Computed values

According to r²SCAN ΔSCF, the W–vacancy complex (W$_{\mathrm{In}}$–V$_{\mathrm{In}}$) in InGaZnO$_4$ (IGZO) (P2/m) (Ga and Zn ordered in rows, charge 0, on the In site with 6 O at 2.15 to 2.21 Å and the In site with 6 O at 2.17 to 2.23 Å, atom: In with 6 O at 2.06 to 2.43 Å, 3.3 Å from the defect) (remark: such values missed their lab check, which had only other elements) has a core-level In 3d binding-energy shift (relative to the same site in the perfect crystal) of 0.40 eV, a core-level In 3d binding-energy shift (relative to the mean over In's sites in the perfect crystal) of 0.42 eV, an initial-state part of the In 3d shift (relative to the same site in the perfect crystal) of 0.44 eV and a final-state (screening) part of the In 3d shift (relative to the same site in the perfect crystal) of -0.04 eV.